DFT results

| Formula | Symmetry | Functional | Real part of the dielectric constant at a wavelength of 633 nm | Imaginary part of the dielectric constant at a wavelength of 633 nm |
|---|---|---|---|---|
| monoclinic Lu2Sc3S6 | C2/m | DFT (r2SCAN) | -0.26 | 2.1 |